Calculated properties

- GdIr2 (No. 227), Hf incorporated on the Gd sublattice, 1 out of 8: PET-OMat-S (machine-learned potential) ΔE_sub 0.4 eV
- La2ZnGa2 (No. 12), neutral H in an interstitial position, 30 atoms/cell: DFT (PBEsol) electronic density of states near the Fermi level (within about 0.4 eV) 0.657 states/eV per atom